With DFT (r2SCAN), we obtain for Ir9 La1 Sc2 in R-3m a bare plasma frequency ω_pl of 3.21 eV, a root-mean-square Fermi velocity of 2.48 ×10⁵ m/s, a ρ·λ of 12.8 ×10⁻¹⁶ Ω m², a lowest Drude plasma frequency of 3.12 eV, a maximum plasma frequency of 3.38 eV and a ρλ product along the best axis of 12.1 ×10⁻¹⁶ Ω m².
Calculations on Ir2 Nb1 V5 in P-4m2 with DFT (r2SCAN) yield an average volume per atom of 14 Å3/atom.
With r²SCAN+rVV10 shifted to the HSE06 gap, we obtain for Bi1 Cl4 Rb1 in C2/c a refractive index (589 nm, 29° from c) of 1.85, an index of refraction at 41° to the a-axis for a wavelength of 589 nm of 1.91 and a refractive index n along [010] at λ = 589 nm of 1.92.
Calculations on La2 Mn1 Ni1 O6 in C2/m with r²SCAN+U shifted to the HSE06 gap yield a long-wavelength limit of the optical refractive index n_∞ of 2.38, a high-frequency dielectric constant ε_∞ of 5.68, an optical constant n at 589 nm of 2.53, a birefringence in the long-wavelength limit of 0.049, a birefringence (λ = 589 nm) of 0.058 and an Abbe number (ν_d) of 11.
Calculations on Fe1 Ge1 Mn2 in P4/mmm with DFT (r2SCAN) yield a Mn 3d PDOS per atom integrated over occupied states of 5.7, an occupied Mn 3d band center relative to the Fermi level of -2.80 eV, a Fe 3d PDOS per atom integrated over occupied states of 6.8, an occupied Fe 3d band center relative to the Fermi level of -2.44 eV, a Ge 4s PDOS per atom integrated over occupied states of 1.5 and an occupied Ge 4s band center relative to the Fermi level of -9.73 eV.
Calculations on C16H20INO2 in P-1 with hybrid DFT (HSE06) yield a computed minimum direct band gap of 2.42 eV, a computed fundamental gap including spin–orbit effects of 2.42 eV and a computed direct band gap with SOC of 2.42 eV.
Calculations on Ca3 O8 V2 in R-3m with DFT (r2SCAN) yield an effective hole mass parallel to the ab plane of 1.7 m_e and an effective mass of holes in the c direction of 20 m_e.
Calculations on Au4 Sb1 Y1 in F-43m with DFT (r2SCAN) yield a heat of formation of -0.4 eV/atom.